DFT results

Calculations on NaLaTi2O6 (P4/mmm) with MACE-MPA-0 (machine-learned potential) yield an arithmetic mean of the Voigt and Reuss shear moduli of 95.52 GPa, a Hill-averaged Young's modulus of 245.3 GPa, a Poisson's ratio (Voigt–Reuss–Hill average) of 0.284, a longitudinal wave speed c_L in a polycrystal of 8.030 km s⁻¹, a transverse acoustic velocity v_T in polycrystalline form of 4.411 km s⁻¹ and a θ_D from the mean sound velocity of 640.1 K.
Calculations on ordered Si₀.₅Ge₀.₅ (R3m, rhombohedral) (-3% biaxial strain parallel to (112̄0)) with GGA-PBEsol yield a lattice parameter along the a axis of 3.851 angstrom, a unit-cell parameter c of 37.24 angstrom, a density of 4.099 g/cc, a ⟨d_NN⟩ of 2.336 angstrom, a min. Ge–1NN distance of 2.344 angstrom and a first-shell Ge bond distance (max.) of 2.407 angstrom.